Crystal  Symmetry  Case  Theory  Remark  Result
GdScO3  Pnma  -  r2SCAN meta-GGA  -  calculated E_g 4.43 eV
indium orthotantalate  C2/m  tungsten incorporated on the tantalum sublattice (W_{Ta}), sublattice concentration 1/6  DFT (PBEsol)  -  total magnetic moment per cell 1 Bohr magnetons
Pt4As7N  R3  -  DFT (PBEsol)  -  mass per unit volume 10.79 g/cm3; nearest-neighbor distance averaged over all atoms 2.325 Å; lattice parameter a 8.276 Å; unit-cell parameter c 10.26 Å; average nearest-neighbor distance for nitrogen atoms 1.947 Å; average nearest-neighbor distance for arsenic atoms 2.324 Å
LaIr4B4  P42/n  phosphorus incorporated on the boron sublattice (P_{B}), sublattice concentration 1/16  SG4  -  density of states within about 0.4 eV of the Fermi energy 0.340 states/eV per atom
PdCuAsO  P4/nmm  -  r2SCAN meta-GGA  -  density of states within about 0.4 eV of the Fermi energy 0.541 states/eV per atom
AgAlS2  P3m1  Bi substituting for Al, 1 in 9  DFT (PBEsol)  -  substitution energy E_sub 2.45 eV
Y3AgGa12  P4/mmm  neutral silver antisite on the yttrium site (Ag_{Y}) (site 1 of 2), 32 atoms/cell  r2SCAN+D3(BJ)-ATM  -  density of states within about 0.4 eV of the Fermi energy 0.345 states/eV per atom
L12 TiPt3  -  -  r2SCAN+rVV10  -  density of states within about 0.4 eV of the Fermi energy 0.671 states/eV per atom
platinum ditelluride  P-3m1  hafnium incorporated on the platinum sublattice (Hf_{Pt}), sublattice concentration 1/9  DFT (PBEsol)  -  lattice parameter a 4.013 Å; unit-cell parameter c 5.404 Å; mean distance between the dopant and its 6 nearest neighbours 2.817 Å; volume change per atom 3.037 %
Co2PtPd  P4/mmm  (110) surface, 3.7 Å film  PBEsol+DMFT  -  largest paramagnetic-state d-shell local moment at long times 1.914 Bohr magnetons; largest equal-time local magnetic moment of any d shell 2.007 Bohr magnetons
γ-manganese(IV) oxide  C2/m  (001) surface, slab thickness = 19.6 Å  MS0  not the ground state  IP 7.48 eV
Sc2HfIn3  P4/mmm  (101) surface, slab thickness = 6.1 Å  DFT (PBEsol)  -  work function φ 3.69 eV